When a (01-15) slab of rhombohedral Sn2K2O3 (space group R-3m, No. 166) is calculated with r2SCAN, the γ_surf is 0.47 J m-2.